[r2SCAN] CdGa2Te4 (I-42m, No. 121): clamped-ion dielectric permittivity ε(∞) = 9.02
[r2SCAN] CsHgScSe3 (Pnma, No. 62): clamped-ion dielectric permittivity ε(∞) = 6.34
[r2SCAN] Ta2O3(C2O4)2 (Cmmm, No. 65): clamped-ion dielectric permittivity ε(∞) = 3.22
[r2SCAN] Cd3Si6P8 (P4_332, No. 212): clamped-ion dielectric permittivity ε(∞) = 9.73
[r2SCAN] LiDyTi2O6 (Pmc2_1, No. 26): clamped-ion dielectric permittivity ε(∞) = 5.05, wavenumber of the lowest optical phonon at the Γ point = 120 cm^-1, max. Gamma-point phonon frequency (incl. LO/TO splitting) = 865 cm^-1, average frequency of the IR-active modes = 252 cm^-1
[r2SCAN] Hf2GeN2I4 (Amm2): clamped-ion dielectric permittivity ε(∞) = 6.35
[r2SCAN] sulvanite-type Cu3VTe4 (P-43m): clamped-ion dielectric permittivity ε(∞) = 10.11, wavenumber of the lowest optical phonon at the Γ point = 64 cm^-1, max. Gamma-point phonon frequency (incl. LO/TO splitting) = 294 cm^-1, 1/ε_∞ − 1/ε_0 = 0.0068
[r2SCAN] CaIn2Te4 (I422, No. 97): clamped-ion dielectric permittivity ε(∞) = 9.11
[r2SCAN] PbYBiSe4 (P2/m, No. 10): clamped-ion dielectric permittivity ε(∞) = 13.56, wavenumber of the lowest optical phonon at the Γ point = -37 cm^-1, max. Gamma-point phonon frequency (incl. LO/TO splitting) = 202 cm^-1, average Pb BEC = 5.59 e, maximum principal refractive index n_max = 3.73
[r2SCAN] Na3AlAs2 (Ibam, No. 72): clamped-ion dielectric permittivity ε(∞) = 6.44
[r2SCAN] NaAuF4 (I4/mcm, No. 140): clamped-ion dielectric permittivity ε(∞) = 2.48, min. optical phonon freq. = 59 cm^-1, max. Gamma-point phonon frequency (incl. LO/TO splitting) = 626 cm^-1, ν(Na) for oscillation in unison with its own images = 169 cm^-1
[r2SCAN] KAlO2 (Fd-3m): clamped-ion dielectric permittivity ε(∞) = 2.49, wavenumber of the lowest optical phonon at the Γ point = -177 cm^-1, max. Gamma-point phonon frequency (incl. LO/TO splitting) = 1024 cm^-1